crystal	symmetry	case	method	remark	result
Ba2Rh2Si	R-3m	-	DFT-HSE06	-	theoretical VBM–CBM gap 0.00 eV
trigonal As1 Ga3 In1 N3	P3m1, No. 156	-	BEEF-vdW	-	density of states within about 0.2 eV of the Fermi energy 0.118 states/eV per atom
monoclinic Al1 As1 Ga3 P3	Pm, No. 6	-	PET-OMAD-S (machine-learned potential)	-	bulk modulus 76 GPa
AgHg2BSe4	I-4	+1.6% biaxial strain in the (001) plane	DFT (LDA)	-	cell volume per atom 23.2 Å3/atom
trigonal Pt5 Se6 Te4	P3m1, No. 156	+2.25% strain along [11-20], no Poisson relaxation	r2SCAN+D3(BJ)	without LO-TO splitting	ω_max(Γ) 207 1/cm
monoclinic Mg1 Se5 Sn4	C2/m, No. 12	-	DFT-PBEsol	-	ΔEf -0.58 eV atom⁻¹
cubic Ag1 Ba2 Sb1	Fm-3m, No. 225	-	DFT-r2SCAN	-	theoretical Eg (direct) 0.845 eV
orthorhombic Ir2 Mo1 Ti3	Cmmm, No. 65	-	DFT-PBEsol	-	density of states within about 0.2 eV of the Fermi energy 0.434 states/eV per atom; G_Hill 102.4 GPa; Young's modulus E in the Hill approximation 267.8 GPa; Hill-averaged Poisson ratio 0.308; vL (polycrystal) 5.595 km/s; polycrystalline shear wave velocity 2.949 km/s
cubic GeTe	Fm-3m	-	HISS	-	theoretical Eg (direct) 0.547 eV
tetragonal Ba3 O5 Si1	I4/mcm, No. 140	-	DFT-PBEsol	without LO-TO splitting	ω_max(Γ) 878 1/cm
trigonal Al3 Nb1 Ti2	P-3m1, No. 164	-	mBEEF	-	density of states within about 0.2 eV of the Fermi energy 0.599 states/eV per atom
tetragonal Al1 Ba1 O1 Sr2	P4/mmm, No. 123	with the lattice vectors of BaSr2InO	DFT-r2SCAN	-	mean NN distance 2.848 Å; average distance from the Al site to its 12 nearest neighbors 3.754 Å
monoclinic Cu3 O2 Tl1	P2, No. 3	-	r2SCANh	-	theoretical Eg (direct) 0.818 eV
In3GaSe6	R3	-	DFT-PBEsol	-	cell volume per atom 24.3 Å3/atom
trigonal Bi1 Li3 Nb2 O9	P-3m1, No. 164	-	DFT-r2SCAN	-	ΔEf -2.11 eV atom⁻¹
cubic Mn3 O4 Zn1	P-43m, No. 215	-	PET-OMat-S (machine-learned potential)	not the ground state	cell volume per atom 13.8 Å3/atom